With r2SCAN+rVV10 shifted to the HSE06 gap, we obtain for FeSc7Br12 in R-3 an onset of direct absorption at 10 per μm of 2.13 eV.
With HSE06 with spin–orbit coupling, we obtain for hole transport in NaCuO in I4/mmm (remark: The holes are so heavy that they may hop rather than move in bands, which the calculation assumes) a Seebeck coefficient at 600 K (doping 1e+18 per cm³) of 810 μV/K, a Seebeck coefficient at 600 K (doping 1e+19 per cm³) of 612 μV/K, a Seebeck coefficient at 600 K (doping 1e+20 per cm³) of 414 μV/K and a Seebeck coefficient at 600 K (doping 1e+21 per cm³) of 219 μV/K.
Calculations on Ti3FeAs2 in P-4m2 with r2SCAN yield a Curie Weiss temperature of -286 K.
Calculations on the 197Au Mössbauer resonance in Au12Ge in Im-3 with r2SCAN yield a quadrupole splitting (Au) of 0.64 mm/s, a field gradient Vzz (Au) of 5.99 ×10²¹ V/m² and a field gradient's asymmetry (Au) of 0.18.